DFT results

| Formula | Symmetry | Case | Theory | Result |
|---|---|---|---|---|
| Co3Ru3Ta2 | P-4m2 | niobium replacing tantalum (Nb_Ta) (next to 8 Co and 4 Ru), 1/8 substitution | EV93 | density of states within about 0.4 eV of the Fermi level 1.122 states/eV per atom |
| InMnV6 | Pm-3 | titanium replacing manganese (Ti_Mn), 1/4 substitution | SOGGA11 | density of states within about 0.4 eV of the Fermi level 1.136 states/eV per atom |
| Ga2IrHf5 | Fmmm | neutral iridium vacancy (V_Ir), 32 atoms/cell | GGA-PBEsol | density of states within about 0.4 eV of the Fermi level 0.940 states/eV per atom |
| Ru2MnAs | P4/mmm | neutral arsenic vacancy (V_As), 32 atoms/cell | r²SCAN+rVV10 | density of states within about 0.4 eV of the Fermi level 0.477 states/eV per atom; spin polarisation near the Fermi level 60.68 %; net spin moment of the cell 27.18 μB; largest spin moment on one atom 3.625 μB |